When a vacancy–tin defect pair (Va_{O}–Sn_{Si}) in alpha-quartz silicon dioxide (space group P3₂21, trigonal) (charge state +1, total spin 1/2, approximate point group C1) is calculated with PBEsol on HSE06 geometries (remark: this charge is never the stable one), the net spin magnetization summed over all O sites is 0.41 electrons, the net spin magnetization summed over all Si sites is 0.02 electrons and the net spin magnetization summed over all Sn sites is 0.57 electrons.